First-principles data

Q: What does r²SCAN give for SrCa3Te2S2 (Cmmm) (-0.75% biaxial strain in the (001) plane) (remark: without LO-TO splitting)?
A: The highest phonon wavenumber at q = 0 (without LO–TO splitting) is 267 cm^-1.

Q: What does r²SCAN give for ScInTe2 (R-3m) (remark: without LO-TO splitting)?
A: The highest phonon wavenumber at q = 0 (without LO–TO splitting) is 236 cm^-1.

Task: estimate the GGA-PBEsol result for Ti2GaN (R-3m) (+0.75% shear strain between [1-100] and [0001]) (remark: without LO-TO splitting).
Answer: highest phonon wavenumber at q = 0 (without LO–TO splitting) 616 cm^-1

Q: What does r²SCAN give for Ga2NAs (P-4m2) (+4.5% shear strain between [110] and [001]) (remark: without LO-TO splitting)?
A: The highest phonon wavenumber at q = 0 (without LO–TO splitting) is 526 cm^-1.